As measured, bulk NiO (NaCl type, Fm-3m) has a band gap of 4.0 eV. According to DFT (LDA), a (110) slab of NiO (nickel oxide) (Fm-3m) (slab thickness = 7.2 Å) (remark: doubtful) has a calculated Eg of 0.00 eV.